## SrCu4Sb2 (R-3m), constrained to the SrCu4As2 lattice
r2SCAN results
density of states N(E) averaged over approximately EF ± 0.2 eV: 0.280 states/eV per atom

## LaSc2In3 (P4/mmm)
r2SCAN results
density of states N(E) averaged over approximately EF ± 0.2 eV: 0.592 states/eV per atom
Voigt–Reuss–Hill shear modulus: 26.09 GPa
Hill-averaged Young's modulus: 68.82 GPa
C11: 71.16 GPa
C12: 59.96 GPa
C13: 55.21 GPa